Computed values

PET-OMat-S (machine-learned potential) predicts that Cd6GaBi (R-3m) has an elastic stiffness coefficient c11 of 49.10 GPa, an elastic stiffness coefficient c12 of 39.01 GPa, an elastic stiffness coefficient c13 of 27.22 GPa, an elastic stiffness coefficient c33 of 33.20 GPa and an elastic stiffness coefficient c44 of 1.23 GPa.
PBEsol predicts that ZrMoN2 (P-3m1) (remark: doubtful) has a density of states within about 0.2 eV of the Fermi energy of 0.320 states/eV per atom.